Calculated properties

[HISS] HfZrV6Ge4 (Amm2), -2.4% biaxial strain in the (001) plane: computed bandgap energy = 0.00 eV
[HSE12] ZnSiO3 ilmenite, ε_biax = +1% in the (10-10) plane: computed Eg (direct) = 6.473 eV
[PET-MAD-S 1.6 (machine-learned potential)] monoclinic Hg5ZnS4TeSe (Pm), 2 GPa: volume per atom = 26.0 Å^3/atom
[BEEF-vdW] trigonal NbMo2Se2Te4 (P3m1): enthalpy of formation = -0.43 eV/atom
[r2SCAN+SOC] tetragonal Ta2WGe2 (P4/mbm), ε_biax = +1.5% in the (001) plane: volume per atom = 16.3 Å^3/atom
[r2SCAN meta-GGA] tetragonal LiMgBN2 (I-4m2): Debye temperature from elastic constants = 536.2 K
[r2SCAN meta-GGA] orthorhombic WPt6Ti5 (Cmmm): computed bandgap energy = 0.00 eV
[r2SCAN meta-GGA] A15 Zr3Au (Pm-3n), -3% biaxial strain in the (110) plane: calculated density = 9.653 g/cm3, average distance from each atom to its closest neighbor = 2.791 Å, minimum first-shell distance around Au = 2.987 Å, longest Au–neighbour distance in the first coordination sphere = 3.171 Å, out-of-plane strain normal to (110) = 2.865 %
[MS2] pentaerythritol (C5H12O4): computed bandgap energy = 5.75 eV
[r2SCAN meta-GGA] cubic VGe (P2_13): volume per atom = 14.2 Å^3/atom
[HSE06+D3(BJ)] α-Bi2SeO5 (Aem2), ε_biax = +1.5% in the (010) plane: computed Eg (direct) = 4.248 eV
[B3PW91] tetragonal ScSF (P4/nmm): computed Eg (direct) = 2.075 eV